GaAs (space group F-43m, No. 216), iron on the gallium sublattice at the As-core 30° Shockley partial dislocation, Burgers vector 1/6⟨112⟩, line along ⟨110⟩, glide plane (111), core structure: glide set, with its core atoms paired along the line, one defect per 16.0 Å of line; r2SCAN meta-GGA (remark: not checked against measurements; includes the potential of a charged line, which depends on the cell); ε(0/-1) − E_VBM,bulk at the core: 0.19 eV
Si (space group Fd-3m, No. 227), Te dopant at an Si lattice site, 1/2⟨110⟩{001} Lomer edge dislocation,, Burgers vector 1/2⟨110⟩, line along ⟨110⟩, glide plane (001), core structure: 5/7 ring, one defect per 15.4 Å of line; r2SCAN meta-GGA (remark: not checked against measurements; the crystal between the cell's cores is strongly sheared); ε(+1/0) − E_VBM,bulk at the core: 0.36 eV; charge transition level ε(+2/+1) in the bulk, relative to the VBM: 0.42 eV; charge transition level ε(+1/0) in the bulk, relative to the VBM: 0.67 eV
SiC (space group P6₃mc, No. 186), V_Si at the C-core 30° Shockley partial dislocation on the basal plane, 4H polytype, Burgers vector 1/3⟨1-100⟩, line along ⟨11-20⟩, glide plane (0001), core structure: glide set, with its core atoms paired along the line, one defect per 12.3 Å of line; HSE06 on r2SCAN geometries (remark: not checked against measurements; a neighbour fills the vacancy at the core or in the bulk); charge transition level ε(-1/-2) in the bulk, relative to the VBM: 2.41 eV; charge transition level ε(-2/-3) in the bulk, relative to the VBM: 2.68 eV